Simulation summary

Within PBE, the vanadium molybdenum boride VMo₄B₁₄ in P6̄m2 is found to have a net magnetization of 0.00 μ_B/atom.
Within r2SCAN+U, the scandium tungsten oxide Sc₂WO₅ in C2/c is found to have a net magnetization of 0.25 μ_B/atom.